Ti3Ru2 in P4/mmm, #123 by MACE-MPA-0 (machine-learned potential) -> shear modulus (Hill average) 87.02 GPa, Young's modulus (Hill average) 227.1 GPa, elastic constant C11 359.8 GPa, elastic constant C12 111.2 GPa, elastic constant C13 122.6 GPa, elastic constant C33 315.6 GPa
AuBi2Sb in R-3m by SevenNet-l3i5 (machine-learned potential) -> shear modulus (Hill average) 15.12 GPa, Young's modulus (Hill average) 41.74 GPa, elastic constant C11 77.43 GPa, elastic constant C12 41.68 GPa, elastic constant C13 53.48 GPa, elastic constant C33 69.73 GPa
Mg2ZnS2Te in Cmc21 by PBEsol -> shear modulus (Hill average) 18.70 GPa, Young's modulus (Hill average) 50.40 GPa, Poisson's ratio (Hill average) 0.347, longitudinal speed of sound in a polycrystal 4.796 km/s, transverse speed of sound in a polycrystal 2.319 km/s, elastic Debye temperature 267.8 K
CuGeO3 in C2/m, #12 by rVV10 (remark: not the ground state) -> shear modulus (Hill average) 37.11 GPa, Young's modulus (Hill average) 93.67 GPa, largest spin moment on one atom 0.618 μB, Poisson's ratio (Hill average) 0.262
L12 Pd3Cu by MEAM (force field) -> shear modulus (Hill average) 50.38 GPa, Young's modulus (Hill average) 138.6 GPa, elastic constant C11 224.2 GPa, elastic constant C12 165.2 GPa, elastic constant C44 72.15 GPa, Poisson's ratio (Hill average) 0.375
In3P2Sb in Pmm2, #25 by PET-OMat-S (machine-learned potential) -> shear modulus (Hill average) 25.82 GPa, Young's modulus (Hill average) 65.71 GPa, highest zone-centre vibration of the computed cell 299.8 cm⁻¹, Poisson's ratio (Hill average) 0.272, Vickers hardness (empirical estimate) 3.899 GPa, longitudinal speed of sound in a polycrystal 4.086 km/s
Rh6NiPt in Cmmm, #65 by PET-OMat-S (machine-learned potential) -> shear modulus (Hill average) 127.5 GPa, Young's modulus (Hill average) 324.9 GPa, highest zone-centre vibration of the computed cell 243.9 cm⁻¹, energy of mixing from Rh3Ni and Rh3Pt in the I4/mmm structure 8.783 meV/atom, Poisson's ratio (Hill average) 0.274, longitudinal speed of sound in a polycrystal 5.608 km/s
ordered PbSe0.25S0.75 in Cmmm, #65 by PBEsol -> shear modulus (Hill average) 32.38 GPa, Young's modulus (Hill average) 82.03 GPa, Poisson's ratio (Hill average) 0.266, longitudinal speed of sound in a polycrystal 3.584 km/s, transverse speed of sound in a polycrystal 2.022 km/s, elastic Debye temperature 225.2 K
Ba2SiTeS3 in Cc, #9 by PET-OMat-S (machine-learned potential) -> shear modulus (Hill average) 13.83 GPa, Young's modulus (Hill average) 35.57 GPa, highest zone-centre vibration of the computed cell 510.1 cm⁻¹, energy of mixing from Ba2SiS4 and Ba2SiTe4 in the Ama2 structure -8.210 meV/atom, Poisson's ratio (Hill average) 0.286, longitudinal speed of sound in a polycrystal 3.399 km/s
MgPd5Al4 in P4/mmm, #123 by PET-MAD-S 1.6 (machine-learned potential) -> shear modulus (Hill average) 48.67 GPa, Young's modulus (Hill average) 129.5 GPa, elastic constant C11 159.8 GPa, elastic constant C12 112.9 GPa, elastic constant C13 113.2 GPa, elastic constant C33 150.1 GPa
AgBiF4 in P4/mmm, #123 by r2SCAN -> shear modulus (Hill average) 25.98 GPa, Young's modulus (Hill average) 70.43 GPa, elastic constant C11 142.5 GPa, elastic constant C12 69.41 GPa, elastic constant C13 54.24 GPa, elastic constant C33 104.7 GPa
TaMn3Ni12 in P4/mmm, #123 by MACE-MPA-0 (machine-learned potential) -> shear modulus (Hill average) 99.13 GPa, Young's modulus (Hill average) 255.4 GPa, elastic constant C11 290.9 GPa, elastic constant C12 153.0 GPa, elastic constant C13 156.5 GPa, elastic constant C33 293.6 GPa
PrY3Cu8P8 in I4mm by PET-OMat-S (machine-learned potential) -> shear modulus (Hill average) 33.32 GPa, Young's modulus (Hill average) 90.43 GPa, highest zone-centre vibration of the computed cell 373.6 cm⁻¹, energy of mixing from YCu2P2 and PrCu2P2 in the P4/nmm structure 1.513 meV/atom, Poisson's ratio (Hill average) 0.357, longitudinal speed of sound in a polycrystal 4.974 km/s
Mg2CdAg3Cu2 in C222, #21 by SevenNet-l3i5 (machine-learned potential) -> shear modulus (Hill average) 18.92 GPa, Young's modulus (Hill average) 52.70 GPa, highest zone-centre vibration of the computed cell 245.4 cm⁻¹, energy of mixing from MgAg2Cu and MgCd2Cu in the I4/mmm structure -10.49 meV/atom, Poisson's ratio (Hill average) 0.393, longitudinal speed of sound in a polycrystal 3.782 km/s
CaAuAl2 in Cmcm by PET-MAD-S 1.6 (machine-learned potential) -> shear modulus (Hill average) 42.10 GPa, Young's modulus (Hill average) 105.2 GPa, Poisson's ratio (Hill average) 0.250, longitudinal speed of sound in a polycrystal 4.580 km/s, transverse speed of sound in a polycrystal 2.646 km/s, elastic Debye temperature 321.7 K
In2Po5 in C2/m, #12 by LDA -> shear modulus (Hill average) 12.57 GPa, Young's modulus (Hill average) 32.40 GPa, Poisson's ratio (Hill average) 0.289
Ba2CN2Br2 in C2/m, #12 by r2SCAN -> shear modulus (Hill average) 11.16 GPa, Young's modulus (Hill average) 30.31 GPa, Poisson's ratio (Hill average) 0.359, longitudinal speed of sound in a polycrystal 3.471 km/s, transverse speed of sound in a polycrystal 1.629 km/s, elastic Debye temperature 182.5 K
HgZnSSe in Cm by PBEsol -> shear modulus (Hill average) 19.95 GPa, Young's modulus (Hill average) 53.96 GPa, Poisson's ratio (Hill average) 0.352, longitudinal speed of sound in a polycrystal 3.647 km/s, transverse speed of sound in a polycrystal 1.741 km/s, elastic Debye temperature 202.7 K
LaMnSbO6 in P312, #149 by PBEsol -> shear modulus (Hill average) 57.38 GPa, Young's modulus (Hill average) 152.5 GPa, elastic constant C11 261.5 GPa, elastic constant C12 130.1 GPa, elastic constant C13 100.5 GPa, elastic constant C33 182.3 GPa
Ti6Ir5 in Cmmm, #65 by PET-OMat-S (machine-learned potential) -> shear modulus (Hill average) 51.95 GPa, Young's modulus (Hill average) 143.0 GPa, Poisson's ratio (Hill average) 0.377, longitudinal speed of sound in a polycrystal 4.718 km/s, transverse speed of sound in a polycrystal 2.098 km/s, elastic Debye temperature 279.9 K
SrCaNH in Imma, #74 by PBEsol -> shear modulus (Hill average) 38.46 GPa, Young's modulus (Hill average) 92.76 GPa, energy of mixing from Sr2NH and Ca2NH in the Fd-3m structure 20.49 meV/atom, Poisson's ratio (Hill average) 0.206, longitudinal speed of sound in a polycrystal 5.520 km/s, transverse speed of sound in a polycrystal 3.359 km/s
Co3Ni4Al7 in P4mm, #99 by EAM (force field) -> shear modulus (Hill average) 26.70 GPa, Young's modulus (Hill average) 74.31 GPa, elastic constant C11 121.1 GPa, elastic constant C12 111.4 GPa, elastic constant C13 111.0 GPa, elastic constant C33 119.6 GPa
Ga5Sb2AsSe3 in Pmm2 by PET-OMAD-S (machine-learned potential) -> shear modulus (Hill average) 19.47 GPa, Young's modulus (Hill average) 48.96 GPa, highest zone-centre vibration of the computed cell 274.7 cm⁻¹, energy of mixing from Ga5As3Se3 and Ga5Sb3Se3 in the Pmm2 structure 7.204 meV/atom, Poisson's ratio (Hill average) 0.257, longitudinal speed of sound in a polycrystal 3.401 km/s
BaMg2AgZn in I4mm by PET-MAD-S 1.6 (machine-learned potential) -> shear modulus (Hill average) 13.68 GPa, Young's modulus (Hill average) 36.50 GPa, elastic constant C11 45.34 GPa, elastic constant C12 32.02 GPa, elastic constant C13 31.46 GPa, elastic constant C33 49.19 GPa
Cd3Zn4SSe6 in Cm, #8 by PET-OMat-S (machine-learned potential) -> shear modulus (Hill average) 21.76 GPa, Young's modulus (Hill average) 57.15 GPa, Poisson's ratio (Hill average) 0.313
ZrIrAl2 in Cmcm, #63 by SevenNet-l3i5 (machine-learned potential) -> shear modulus (Hill average) 21.49 GPa, Young's modulus (Hill average) 61.34 GPa, highest zone-centre vibration of the computed cell 344.4 cm⁻¹, Poisson's ratio (Hill average) 0.427, longitudinal speed of sound in a polycrystal 4.533 km/s, transverse speed of sound in a polycrystal 1.620 km/s
Ni6In2Sn3Sb in Pmm2, #25 by PET-OMat-S (machine-learned potential) -> shear modulus (Hill average) 51.17 GPa, Young's modulus (Hill average) 133.7 GPa, Poisson's ratio (Hill average) 0.307, longitudinal speed of sound in a polycrystal 4.675 km/s, transverse speed of sound in a polycrystal 2.468 km/s, elastic Debye temperature 316.7 K
HgAl2Se2 in C2/m, #12 by PBEsol -> shear modulus (Hill average) 9.66 GPa, Young's modulus (Hill average) 24.93 GPa, Poisson's ratio (Hill average) 0.290, longitudinal speed of sound in a polycrystal 2.524 km/s, transverse speed of sound in a polycrystal 1.371 km/s, elastic Debye temperature 152.4 K
Nb7Ir6 in R-3m, #166 by PET-OMAD-S (machine-learned potential) -> shear modulus (Hill average) 102.1 GPa, Young's modulus (Hill average) 269.0 GPa, elastic constant C11 415.1 GPa, elastic constant C12 163.2 GPa, elastic constant C13 161.6 GPa, elastic constant C33 409.6 GPa
B2NP in P-4m2, #115 by PET-OMat-S (machine-learned potential) -> shear modulus (Hill average) 193.8 GPa, Young's modulus (Hill average) 449.9 GPa, elastic constant C11 477.4 GPa, elastic constant C12 50.37 GPa, elastic constant C13 113.1 GPa, elastic constant C33 483.6 GPa
Y3Ir2AgIn3 in P-62m, #189 by PET-OMat-S (machine-learned potential) -> shear modulus (Hill average) 31.19 GPa, Young's modulus (Hill average) 83.83 GPa, elastic constant C11 132.5 GPa, elastic constant C12 66.51 GPa, elastic constant C13 79.23 GPa, elastic constant C33 97.50 GPa
Al2ScCd in I4/mmm by PET-OMAD-S (machine-learned potential) -> shear modulus (Hill average) 38.12 GPa, Young's modulus (Hill average) 97.66 GPa, elastic constant C11 120.6 GPa, elastic constant C12 51.47 GPa, elastic constant C13 55.20 GPa, elastic constant C33 104.7 GPa